Computed values

reaction Ru(EtCp)* + O* → Ru(cyclo[C(CHCH3)CHCHCHCH])* + OH* on Ru(0001) by harmonic transition-state theory on RPBE//rev-vdW-DF2 (remark: an adsorbate's ring lies on the surface, and has nearly left its metal; the barrier may be too low, as DFT didn't follow the whole path) → log10(k_rev/s⁻¹) at 300 °C, per site at unit coverages 13.1
the reaction SiH2Cl2* → SiHCl2* + H* on Co/Si-terminated CoSi(100) precovered with 3.2 Me-amd per nm², 1.56 nm² cell, Me-amd: N,N'-dimethylacetamidinate by harmonic transition-state theory on RPBE//rev-vdW-DF2 (remark: the layer rearranges into a lower form than its reference; the layer has a lower arrangement that the search missed; only an estimate, as no saddle converged) → log10(k_rev/s⁻¹) at 300 °C, per site at unit coverages 7.6
the reaction dmap* → CH3N(CH3)CH2C(CH3)O* + H* on Al/Ni-terminated NiAl(110) precovered with 2.4 dmap per nm², 1.64 nm² cell, dmap: 1-dimethylamino-2-propoxide by harmonic transition-state theory on RPBE//rev-vdW-DF2 (remark: the layer rearranges into a lower form than its reference; the layer has a lower arrangement that the search missed; the layer rearranges into a higher form than its reference, and a lower one may exist) → log10(k_rev/s⁻¹) at 300 °C, per site at unit coverages -3.8
CO2* → CO* + O* on Ir(211) at a CO precoverage of 7.3 nm⁻², A = 1.09 nm² by harmonic transition-state theory on optB88-vdW//rev-vdW-DF2 (remark: the same calculation in rev-vdW-DF2 missed its lab check on clean surfaces' barriers; the layer rearranges into a higher form than its reference, and a lower one may exist; the layer has a lower arrangement that the search missed; the barrier may be too high, as the path starts above the reactants' lowest state; counts from the reactant's rearranged layer) → log10(k_rev/s⁻¹) at 300 °C, per site at unit coverages -1.8